{"formula": "Fm-3m Al(111)/P6/mmm YCu5(0001) junction, coincidence cell 2", "xc": "r2SCAN+rVV10", "work per unit area to separate the interface into two free surfaces [J m-2]": 2.87, "shortest nearest-neighbour distance across the interface [angstrom]": 2.38, "contact potential difference [eV]": -0.574}
{"formula": "P4/nmm HfSiS(001) on I4/mmm TiAl3(001)", "xc": "r2SCAN+rVV10", "work per unit area to separate the interface into two free surfaces [J m-2]": 1.62, "shortest nearest-neighbour distance across the interface [angstrom]": 2.33, "contact potential difference [eV]": 0.343}
{"formula": "Im-3m Na(110) on R32 Ni3S2(01-12), fit 3", "xc": "r2SCAN+rVV10", "work per unit area to separate the interface into two free surfaces [J m-2]": 1.65, "shortest nearest-neighbour distance across the interface [angstrom]": 2.69, "contact potential difference [eV]": -2.30}
{"formula": "Fm-3m Ag(110)/Pnma LaInO3(100) junction", "xc": "r2SCAN+rVV10", "remark": "this method failed a lab check: work of separation", "work per unit area to separate the interface into two free surfaces [J m-2]": 1.11}
{"formula": "P63/mmc V2AlC(0001)/I41/amd YVO4(110) junction", "xc": "r2SCAN+rVV10", "remark": "this method failed a lab check: work of separation", "work per unit area to separate the interface into two free surfaces [J m-2]": 2.33}
{"formula": "Al-terminated Ti2AlC(0001) (211 MAX type)–Pb(111) interface", "xc": "r2SCAN+rVV10", "reversible work per unit area to separate the interface into two free surfaces [J m-2]": 1.19, "work of adhesion Wad (at most 2γ_metal) [J m-2]": 0.931, "θc [degrees]": 0, "interfacial separation [angstrom]": 2.67}
{"formula": "Fd-3m Si(110)/Pnma LaGaO3(001) junction", "xc": "r2SCAN+rVV10", "work per unit area to separate the interface into two free surfaces [J m-2]": 1.95, "shortest nearest-neighbour distance across the interface [angstrom]": 1.75, "interface dipole (ID) [eV]": 2.25}
{"formula": "Pm-3m VIr3(100) on I4/mmm Ca2ZnN2(001)", "xc": "r2SCAN+rVV10", "remark": "this method failed a lab check: work of separation", "work per unit area to separate the interface into two free surfaces [J m-2]": 2.24}
{"formula": "P63/mmc C(0001)/Cccm SrGa2Te4(110) junction, coincidence cell 2", "xc": "r2SCAN+rVV10", "remark": "this method failed a lab check: work of separation", "work per unit area to separate the interface into two free surfaces [J m-2]": 0.137}
{"formula": "ZrN(001) (rock salt type)–Zn(0001) interface", "xc": "r2SCAN+rVV10", "reversible work per unit area to separate the interface into two free surfaces [J m-2]": 1.60, "work of adhesion Wad (at most 2γ_metal) [J m-2]": 1.15, "θc [degrees]": 0, "interfacial separation [angstrom]": 2.59}
{"formula": "Fm-3m Co2FeAl(110)/F-43m GaN(110) junction", "xc": "r2SCAN+rVV10", "remark": "this method failed a lab check: work of separation", "work per unit area to separate the interface into two free surfaces [J m-2]": 2.20}
{"formula": "Pm-3m HoMg(110) on R-3m PtCoO2(01-12)", "xc": "r2SCAN+rVV10", "work per unit area to separate the interface into two free surfaces [J m-2]": 3.77, "shortest nearest-neighbour distance across the interface [angstrom]": 1.94, "contact potential difference [eV]": -1.23}
{"formula": "Fm-3m Co2MnSn(111)/P4/mbm YB4(100) junction", "xc": "r2SCAN+rVV10", "work per unit area to separate the interface into two free surfaces [J m-2]": 4.08, "shortest nearest-neighbour distance across the interface [angstrom]": 2.00, "contact potential difference [eV]": 0.222}
{"formula": "P3121 Te(10-10)/Cmcm InVO4(010) junction", "xc": "r2SCAN+rVV10", "work per unit area to separate the interface into two free surfaces [J m-2]": 0.461, "shortest nearest-neighbour distance across the interface [angstrom]": 2.97, "interface dipole (ID) [eV]": -1.19}
{"formula": "P-3m1 CaMg2Bi2(0001)/P63/mmc MoTe2(0001) junction", "xc": "r2SCAN+rVV10", "work per unit area to separate the interface into two free surfaces [J m-2]": 0.385, "shortest nearest-neighbour distance across the interface [angstrom]": 3.05, "interface dipole (ID) [eV]": -0.335}
{"formula": "Im-3m K(100)/P4/nmm CuMnAs(001) junction", "xc": "r2SCAN+rVV10", "work per unit area to separate the interface into two free surfaces [J m-2]": 0.977, "shortest nearest-neighbour distance across the interface [angstrom]": 3.20, "contact potential difference [eV]": -3.16}
{"formula": "Nb2O5(100) (B-type pentoxide type)–Ag(001) interface", "xc": "r2SCAN+rVV10", "remark": "this method failed a lab check: a work of adhesion's change between two substrates", "reversible work per unit area to separate the interface into two free surfaces [J m-2]": 0.780, "work of adhesion Wad (at most 2γ_metal) [J m-2]": 0.775, "θc [degrees]": 114}
{"formula": "P63/mmc SrAgP(10-12)/P-4m2 Si3Ge(210) [diamond structure (310)] junction", "xc": "r2SCAN+rVV10", "work per unit area to separate the interface into two free surfaces [J m-2]": 1.51, "shortest nearest-neighbour distance across the interface [angstrom]": 2.26, "interface dipole (ID) [eV]": -1.77}
{"formula": "C2/m CuAl(001)/P4mm PbTiO3(100) junction", "xc": "r2SCAN+rVV10", "remark": "this method failed a lab check: work of separation", "work per unit area to separate the interface into two free surfaces [J m-2]": 2.09}
{"formula": "P63mc Ru7B3(0001)/Pbam Y4C5(010) junction", "xc": "r2SCAN+rVV10", "work per unit area to separate the interface into two free surfaces [J m-2]": 4.85, "shortest nearest-neighbour distance across the interface [angstrom]": 1.54, "contact potential difference [eV]": 2.10}
{"formula": "Fm-3m Ar(111)/P63/mmc WSe2(0001) junction", "xc": "r2SCAN+rVV10", "work per unit area to separate the interface into two free surfaces [J m-2]": 0.135, "shortest nearest-neighbour distance across the interface [angstrom]": 3.81, "interface dipole (ID) [eV]": -0.0732}
{"formula": "Pm-3m CsCl(110) on F-43m BeS(110)", "xc": "r2SCAN+rVV10", "work per unit area to separate the interface into two free surfaces [J m-2]": 0.375, "shortest nearest-neighbour distance across the interface [angstrom]": 2.07, "interface dipole (ID) [eV]": -2.17}
{"formula": "P63mc GaN(10-10)/6H SiC(0001)B junction", "xc": "r2SCAN+rVV10", "work per unit area to separate the interface into two free surfaces [J m-2]": 3.13, "shortest nearest-neighbour distance across the interface [angstrom]": 1.59}
{"formula": "Fmmm Rb2P3(111) on F-43m ZnTe(110)", "xc": "r2SCAN+rVV10", "work per unit area to separate the interface into two free surfaces [J m-2]": 0.419, "shortest nearest-neighbour distance across the interface [angstrom]": 2.36, "interface dipole (ID) [eV]": -1.88}
{"formula": "R-3m MgB9N(0001) on P42/mnm MgF2(101)", "xc": "r2SCAN+rVV10", "work per unit area to separate the interface into two free surfaces [J m-2]": 0.857, "shortest nearest-neighbour distance across the interface [angstrom]": 1.95, "interface dipole (ID) [eV]": -0.00682}
{"formula": "Pm-3m LuPd(111)/P6/mmm TiB2(0001) junction, coincidence cell 3", "xc": "r2SCAN+rVV10", "work per unit area to separate the interface into two free surfaces [J m-2]": 4.60, "shortest nearest-neighbour distance across the interface [angstrom]": 2.28, "contact potential difference [eV]": -2.31}
{"formula": "Fm-3m Ag(111)/Fm-3m Mg2Si(111) junction", "xc": "r2SCAN+rVV10", "remark": "this method failed a lab check: work of separation", "work per unit area to separate the interface into two free surfaces [J m-2]": 1.26}
{"formula": "R-3m KHoS2(0001)/R3m InSe(0001) junction", "xc": "r2SCAN+rVV10", "work per unit area to separate the interface into two free surfaces [J m-2]": 0.242, "shortest nearest-neighbour distance across the interface [angstrom]": 3.51, "interface dipole (ID) [eV]": -2.01}
{"formula": "P63/mmc YCuO2(10-10)/R-3m NaHoS2(0001) junction", "xc": "r2SCAN+rVV10", "work per unit area to separate the interface into two free surfaces [J m-2]": 0.380, "shortest nearest-neighbour distance across the interface [angstrom]": 2.23, "interface dipole (ID) [eV]": 0.599}
{"formula": "F-43m GaAs(110)/Pnma SrTa2O6(001) junction, coincidence cell 2", "xc": "r2SCAN+rVV10", "work per unit area to separate the interface into two free surfaces [J m-2]": 0.543, "shortest nearest-neighbour distance across the interface [angstrom]": 2.00, "interface dipole (ID) [eV]": 1.17}
{"formula": "P-3m1 PtSe2(0001) on Fddd Sc2Se3(001)", "xc": "r2SCAN+rVV10", "remark": "this method failed a lab check: work of separation", "work per unit area to separate the interface into two free surfaces [J m-2]": 0.371}
{"formula": "Pna21 ZnSiN2(010)/Cmc21 Ca3Ti2O7(110) junction", "xc": "r2SCAN+rVV10", "work per unit area to separate the interface into two free surfaces [J m-2]": 2.25, "shortest nearest-neighbour distance across the interface [angstrom]": 1.64, "interface dipole (ID) [eV]": 1.66}